Calculated properties

r2SCAN meta-GGA run on non-crystalline In–Ga–Zn oxide with [In]:[Ga]:[Zn] = 3:2:1, In atom (bonded to 5 O; 2.69 Å from the defect) at interstitial H (charge -1; as a hydroxyl; nearest metals Ga at 2.6 Å, In at 2.7 Å, In at 2.8 Å, In at 3.0 Å and In at 3.4 Å) (remark: such values missed their lab check, which had only other elements; a learned potential made the glass; it may ionize in a larger cell; metals trap two of the electrons, and in HSE06 such forms are almost never as stable as charge +1) finished: ¹¹⁵In NMR quadrupolar coupling parameter C_Q = -315 MHz, quadrupolar asymmetry = 0.86
r2SCAN meta-GGA run on a-In-Zn-O (cation ratio In:Zn = 1:1), In atom (neighbours O at 2.07, 2.07, 2.07 and 2.13 Å; nearest metal Zn at 3.22 Å; 2.13 Å from the defect) at an O vacancy (charge +2; the missing O was bonded to 2 In and 2 Zn; nearest metals In at 2.1 Å, In at 2.2 Å, Zn at 2.4 Å, Zn at 2.7 Å and Zn at 3.3 Å) (remark: such values missed their lab check, which had only other elements; a learned potential made the glass) finished: ¹¹⁵In NMR quadrupolar coupling parameter C_Q = -263 MHz, quadrupolar asymmetry = 0.82
r2SCAN meta-GGA run on a-In-Ga-O (cation ratio In:Ga = 2:1), In atom (bonded to 5 O; 3.55 Å from the defect) at an O vacancy holding one H (charge +1; as H on metal; the missing O was bonded to 2 In and 1 Ga; nearest metals In at 1.9 Å, Ga at 2.0 Å, In at 2.5 Å, In at 3.4 Å and In at 3.4 Å) (remark: such values missed their lab check, which had only other elements; a learned potential made the glass) finished: ¹¹⁵In NMR quadrupolar coupling parameter C_Q = 336 MHz, quadrupolar asymmetry = 0.70
HSE06 on r²SCAN geometries run on a-In-Ga-O (cation ratio In:Ga = 3:1), In atom (bonded to 6 O; 2.63 Å from the defect) at interstitial H (charge -1; as a hydroxyl; nearest metals Ga at 2.4 Å, In at 2.6 Å, In at 2.7 Å, In at 2.8 Å and In at 2.9 Å) (remark: such values missed their lab check, which had only other elements; a learned potential made the glass; metals trap two of the electrons, and in HSE06 such forms are almost never as stable as charge +1; includes a lasting rearrangement of the glass) finished: ¹¹⁵In NMR quadrupolar coupling parameter C_Q = -253 MHz
LAK on r²SCAN geometries run on amorphous InGaZnO4 generated with a cooling rate of 3 K/ps, In atom (bonded to 5 O; 2.86 Å from the defect) at an O vacancy holding one H (charge -1; as H on metal; the missing O was bonded to 2 In and 2 Zn; nearest metals In at 1.7 Å, Zn at 1.9 Å, In at 2.1 Å, Zn at 2.4 Å and Ga at 3.4 Å) (remark: such values missed their lab check, which had only other elements; a learned potential made the glass; it may ionize in a larger cell; metals trap two of the electrons, and in HSE06 such forms are almost never as stable as charge +1) finished: ¹¹⁵In NMR quadrupolar coupling parameter C_Q = -297 MHz
r2SCAN meta-GGA run on non-crystalline In–Ga–Zn oxide with [In]:[Ga]:[Zn] = 3:1:2, In atom (bonded to 5 O; 3.05 Å from the defect) at an O vacancy (charge +2; the missing O was bonded to 2 In and 1 Zn; nearest metals Zn at 2.2 Å, In at 2.6 Å, In at 2.6 Å, Zn at 2.9 Å and In at 3.1 Å) (remark: such values missed their lab check, which had only other elements; a learned potential made the glass) finished: ¹¹⁵In NMR quadrupolar coupling parameter C_Q = 204 MHz, quadrupolar asymmetry = 0.45
HSE06 on r²SCAN geometries run on non-crystalline In–Ga–Zn oxide with [In]:[Ga]:[Zn] = 1:2:1, In atom (bonded to 6 O; 2.84 Å from the defect) at interstitial H (charge +1; as a hydroxyl; nearest metals In at 2.6 Å, Zn at 2.7 Å, In at 2.8 Å, Zn at 2.9 Å and In at 3.0 Å) (remark: such values missed their lab check, which had only other elements; a learned potential made the glass) finished: ¹¹⁵In NMR quadrupolar coupling parameter C_Q = 98 MHz
LAK on r²SCAN geometries run on non-crystalline In–Ga–Zn oxide with [In]:[Ga]:[Zn] = 5:1:6, In atom (bonded to 6 O at 2.10 to 2.25 Å), defect-free, quenched sample 6 (remark: such values missed their lab check, which had only other elements; a learned potential made the glass; the sign means little, as η is near 1) finished: ¹¹⁵In NMR quadrupolar coupling parameter C_Q = -138 MHz
r²SCAN with semicore states run on a-In-Ga-O (cation ratio In:Ga = 1:5), In atom (bonded to 5 O at 2.06 to 2.18 Å), defect-free, quenched sample 3 (remark: such values missed their lab check, which had only other elements; a learned potential made the glass) finished: ¹¹⁵In NMR quadrupolar coupling parameter C_Q = 284 MHz
r²SCAN with semicore states run on a-In-Zn-O (cation ratio In:Zn = 5:1), In atom (bonded to 5 O at 2.05 to 2.21 Å), defect-free, quenched sample 5 (remark: such values missed their lab check, which had only other elements; a learned potential made the glass) finished: ¹¹⁵In NMR quadrupolar coupling parameter C_Q = 75 MHz
r2SCAN meta-GGA run on non-crystalline In–Ga–Zn oxide with [In]:[Ga]:[Zn] = 10:1:1, In atom (bonded to 5 O; 2.64 Å from the defect) at interstitial H (charge +1; as a hydroxyl; nearest metals In at 2.6 Å, Ga at 2.7 Å, In at 2.7 Å, In at 3.3 Å and In at 3.4 Å) (remark: such values missed their lab check, which had only other elements; a learned potential made the glass; includes a lasting rearrangement of the glass; the sign means little, as η is near 1) finished: ¹¹⁵In NMR quadrupolar coupling parameter C_Q = 205 MHz, quadrupolar asymmetry = 0.91
r²SCAN with semicore states run on a-In-Zn-O (cation ratio In:Zn = 1:2), In atom (bonded to 6 O at 2.13 to 2.42 Å), defect-free, quenched sample 7 (remark: such values missed their lab check, which had only other elements; a learned potential made the glass; the sign means little, as η is near 1) finished: ¹¹⁵In NMR quadrupolar coupling parameter C_Q = -199 MHz
HSE06 on r²SCAN geometries run on non-crystalline In–Ga–Zn oxide with [In]:[Ga]:[Zn] = 2:3:1, In atom (with a share of the trapped electrons; neighbours O at 2.12, 2.19, 2.21 and 2.49 Å; nearest metal In at 2.70 Å; 3.76 Å from the defect) at interstitial H (charge -1; as a hydroxyl; nearest metals Ga at 2.4 Å, Ga at 2.5 Å, In at 2.6 Å, Ga at 2.8 Å and In at 3.2 Å) (remark: such values missed their lab check, which had only other elements; a learned potential made the glass; the structure isn't a minimum in HSE06; metals trap two of the electrons, and in HSE06 such forms are almost never as stable as charge +1) finished: ¹¹⁵In NMR quadrupolar coupling parameter C_Q = -323 MHz, quadrupolar asymmetry = 0.25
LAK on r²SCAN geometries run on a-In-Zn-O (cation ratio In:Zn = 2:1), In atom (bonded to 5 O and 1 H; to 5 O without the defect; 2.03 Å from the defect) at interstitial H (charge -1; as H on metal; nearest metals In at 1.9 Å, In at 2.0 Å, Zn at 2.5 Å, Zn at 2.8 Å and In at 3.0 Å) (remark: such values missed their lab check, which had only other elements; a learned potential made the glass; usually not the lowest form at this charge) finished: ¹¹⁵In NMR quadrupolar coupling parameter C_Q = 132 MHz
LAK on r²SCAN geometries run on a-In-Ga-O (cation ratio In:Ga = 1:1), In atom (bonded to 5 O at 2.12 to 2.16 Å), defect-free, quenched sample 8 (remark: such values missed their lab check, which had only other elements; a learned potential made the glass) finished: ¹¹⁵In NMR quadrupolar coupling parameter C_Q = 277 MHz
HSE06 on r²SCAN geometries run on non-crystalline In–Ga–Zn oxide with [In]:[Ga]:[Zn] = 1:3:2, In atom (bonded to 6 O; 3.89 Å from the defect) at an O vacancy holding one H (charge -1; as H on metal; the missing O was bonded to 2 Ga and 2 Zn; nearest metals Ga at 1.8 Å, Zn at 2.2 Å, Ga at 2.4 Å, Zn at 3.3 Å and Ga at 3.6 Å) (remark: such values missed their lab check, which had only other elements; a learned potential made the glass; metals trap two of the electrons, and in HSE06 such forms are almost never as stable as charge +1) finished: ¹¹⁵In NMR quadrupolar coupling parameter C_Q = 235 MHz
LAK on r²SCAN geometries run on non-crystalline In–Ga–Zn oxide with [In]:[Ga]:[Zn] = 3:1:1, In atom (bonded to 6 O; to 5 O without the defect; 3.12 Å from the defect) at an O vacancy holding two H (charge +2; as one H on metal and a hydroxyl; the missing O was bonded to 4 In; nearest metals In at 2.1 Å, In at 2.5 Å, In at 2.6 Å, In at 3.1 Å and In at 3.7 Å) (remark: such values missed their lab check, which had only other elements; a learned potential made the glass) finished: ¹¹⁵In NMR quadrupolar coupling parameter C_Q = -268 MHz
HSE06 on r²SCAN geometries run on amorphous In-Ga-Zn oxide (In:Ga:Zn = 4:1:1), In atom (with a share of the trapped electrons; neighbours O at 2.14, 2.18, 2.19, 2.19 and 2.38 Å; nearest metal In at 2.79 Å; 2.05 Å from the defect) at an O vacancy (charge 0; the missing O was bonded to 4 In; nearest metals In at 2.0 Å, In at 2.1 Å, In at 2.5 Å, In at 2.7 Å and Ga at 3.4 Å) (remark: such values missed their lab check, which had only other elements; a learned potential made the glass) finished: ¹¹⁵In NMR quadrupolar coupling parameter C_Q = -89 MHz, quadrupolar asymmetry = 0.68
r2SCAN meta-GGA run on non-crystalline In–Ga–Zn oxide with [In]:[Ga]:[Zn] = 1:4:1, In atom (with a share of the trapped electrons; neighbours O at 2.16, 2.17, 2.24 and 2.31 Å; nearest metal Ga at 2.94 Å; 1.8 Å from the defect) at an O vacancy holding one H (charge -1; as H on metal; the missing O was bonded to 1 In and 2 Ga; nearest metals In at 1.8 Å, Ga at 1.8 Å, Ga at 2.4 Å, Ga at 3.2 Å and Ga at 3.3 Å) (remark: such values missed their lab check, which had only other elements; a learned potential made the glass; metals trap two of the electrons, and in HSE06 such forms are almost never as stable as charge +1; the sign means little, as η is near 1) finished: ¹¹⁵In NMR quadrupolar coupling parameter C_Q = 89 MHz, quadrupolar asymmetry = 0.93
HSE06 on r²SCAN geometries run on non-crystalline In–Ga–Zn oxide with [In]:[Ga]:[Zn] = 2:1:3, In atom (bonded to 6 O; to 5 O without the defect; 3.06 Å from the defect) at an O vacancy (charge +2; the missing O was bonded to 2 In and 1 Zn; nearest metals Zn at 2.4 Å, Zn at 2.6 Å, In at 2.7 Å, In at 3.0 Å and In at 3.1 Å) (remark: such values missed their lab check, which had only other elements; a learned potential made the glass) finished: ¹¹⁵In NMR quadrupolar coupling parameter C_Q = 401 MHz
HSE06 on r²SCAN geometries run on amorphous In-Ga-Zn oxide (In:Ga:Zn = 2:1:2), In atom (with a share of the trapped electrons; neighbours O at 2.23, 2.25, 2.25, 2.27 and 2.35 Å; nearest metal Zn at 2.96 Å; 1.68 Å from the defect) at an O vacancy (charge 0; the missing O was bonded to 2 In and 1 Zn; nearest metals In at 1.7 Å, In at 1.9 Å, Zn at 2.0 Å, Zn at 2.9 Å and Ga at 3.6 Å) (remark: such values missed their lab check, which had only other elements; a learned potential made the glass) finished: ¹¹⁵In NMR quadrupolar coupling parameter C_Q = -124 MHz, quadrupolar asymmetry = 0.59
r2SCAN meta-GGA run on a-In-Zn-O (cation ratio In:Zn = 1:3), In atom (bonded to 6 O; 2.30 Å from the defect) at an O vacancy (charge +2; the missing O was bonded to 1 In and 3 Zn; nearest metals Zn at 2.3 Å, In at 2.3 Å, Zn at 2.6 Å, Zn at 2.7 Å and Zn at 2.7 Å) (remark: such values missed their lab check, which had only other elements; a learned potential made the glass) finished: ¹¹⁵In NMR quadrupolar coupling parameter C_Q = 102 MHz, quadrupolar asymmetry = 0.78